VSi2 in I4/mmm, Pb substituting for Si, 1 in 18 by PET-OMat-S (machine-learned potential) -> substitution energy 3.59 eV
BaSrAg2Te2F2 in P4mm, #99, Cl substitutional on F (Cl_F), 1 in 8 by HSE06 (remark: doubtful: it includes the strain energy of another functional's geometry) -> substitution energy 2.60 eV
La2IrGe3 in Fmmm, #69, Fe substitutional on Ir (Fe_Ir), 1 in 4 by SevenNet-0 (machine-learned potential) -> substitution energy 1.36 eV
LaCu4In in F-43m, #216, K substitutional on La (K_La), 1 in 4 by r²SCAN -> substitution energy 2.59 eV